the aqueous cleavage of the Si-N bond of Si(OH)3-NHSi(NH2)3 (a cluster model of silicon nitride) by acid hydrolysis with H3O⁺, 3 further explicit waters, etchant at 1 mol/L, associative path by LC-ωPBE-D3(BJ)/SMD//B3LYP-D4 (remark: this method missed its lab check; the change with temperature is unreliable; ωB97M-V's Si-N barriers are far below those from measured etch rates) → log10 of the reaction rate per bond in 1/s from the Eyring equation at 80 °C with 1 M etchant 4.8, log10 of the reaction rate per bond in 1/s from the Eyring equation at 160 °C with 1 M etchant 5.7
the aqueous cleavage of the Ge-S bond of GeH2(OH)-SGeH3 (a cluster model of GeS2) by water, 3 further explicit waters, in pure water, associative path by LC-ωPBE-D3(BJ)/SMD//B3LYP-D4 (remark: this method missed its lab check; rough, as its top isn't a saddle) → common logarithm of the transition-state theory (TST) rate per bond per second in pure water at 25 °C -3.7